Q: What does r2SCAN+rVV10 give for Si₂H₆Te (disilyl telluride) (space group Fmm2)?
A: The formation energy per atom is 0.0 eV/atom.

Q: What does HSE06 give for TlRh2SbO6 (space group C2/m)?
A: The computed smallest direct gap is 3.34 eV.